[LDA] GaAl5P6 in No. 8, Sn at the P position (SnP) (site 2 of 6), 1 in 18 (remark: doubtful): net μ_spin per cell = 0.002 μB, highest spin moment of any atom = 0.000 μB
[GGA-PBE] PdAu in R-3m, (11-20) surface, 9.9 Å film: WF = 5.03 eV
[LDA] (100)-oriented Mg5ZnO6 surface in No. 12, 6.4 Å film: electron affinity χ = 2.47 eV
[GGA-PBE] (010)-oriented FeCo2Pt3 surface in No. 12, 7.6 Å film: E_surf = 2.10 J m-2
[PBE+D4] (100)-oriented ordered Ga0.8Al0.2P surface in No. 44, 7.8 Å film: electron affinity χ = 4.19 eV
[PBE+D3(BJ)] TaSnSe4 in No. 10: N(E) within ~0.4 eV of EF = 0.357 states/eV per atom
[LDA] ordered In0.4Al0.6As in No. 5: atomic volume = 24.5 Å^3/atom
[rev-vdW-DF2] GeBi2Te4 in No. 160, 2D form, 2 layers (remark: doubtful): WF = 5.52 eV
[LDA] HfPtS2Se2 in Pm, neutral Pt-on-S antisite (next to 1 Hf and 2 Pt), 24-atom cell, from the pure elements (remark: doubtful: it includes the strain energy of another functional's geometry): defect formation enthalpy ΔHf = 2.07 eV
[r²SCAN] (110)-oriented FePt2Hg surface in No. 123, 6.1 Å film (remark: doubtful: differences from other cells or methods may come from unequal k-meshes, smearings or other settings): highest spin moment of any atom = 3.505 μB
[GGA-PBE] (110)-oriented B2 LuAu surface in No. 221, 15.0 Å film: average nearest-neighbor distance = 3.003 angstrom, slab thickness between the outermost nuclei = 12.47 angstrom, minimum interatomic distance = 2.946 angstrom
[r²SCAN] (010)-oriented ordered InP0.75As0.25 surface in No. 8, 4.2 Å film: E_surf = 0.52 J m-2
[AM05] ordered Ge0.625Si0.375 in No. 8, P at the Ge position (PGe) (site 3 of 5), 1 in 20 (remark: doubtful): ΔE_sub = 0.21 eV
[HSE06@PBE] (001)-oriented orthorhombic indium monosulfide surface, 5.9 Å film: electron affinity χ = 4.59 eV
[GGA-PBE] Hf2Sn2Te3SSe4 in No. 1: CBM effective mass = 0.70 m_e
[GGA-PBE] ordered Hf0.75Zr0.25O2 in No. 25, Ta at the Hf position (TaHf) (site 2 of 2), 1 in 6: net μ_spin per cell = 0.983 μB, highest spin moment of any atom = 0.660 μB
[LDA] Ge5C3 in No. 215: transverse wave speed cT in a polycrystalline solid = 4.004 km/s, Debye temperature derived from elastic moduli = 544.5 K
[GGA-PBE] LiNiOS in No. 156: N(E) within ~0.4 eV of EF = 0.512 states/eV per atom
[GGA-PBE] Ta2NbGe6 in No. 21: N(E) within ~0.2 eV of EF = 0.393 states/eV per atom
[LDA] ZrO2 in P42/nmc, (100) surface, 5.3 Å film: E_surf = 2.00 J m-2; vs observed: ZrO2 (tetragonal, P42/nmc): mean surface energy 0.9 J/m² (nanostructure, surface enthalpy, nanocrystalline samples, area from XRD crystallite size, oxide melt solution calorimetry)
[GGA-PBE] In2PSb in R3m, (11-20) surface, 8.9 Å film: average nearest-neighbor distance = 2.638 angstrom, slab thickness between the outermost nuclei = 7.786 angstrom, minimum interatomic distance = 2.554 angstrom
[r²SCAN] Ga2Al3P5 in Cm, (010) surface, 5.8 Å film: average nearest-neighbor distance = 2.333 angstrom, slab thickness between the outermost nuclei = 4.250 angstrom, minimum interatomic distance = 2.311 angstrom
[PBE+D3(BJ)] PdTiMoS6 in No. 8: mean layer spacing = 5.563 angstrom
[AM05] TiTaAl4 in No. 38: calculated Eg = 0.00 eV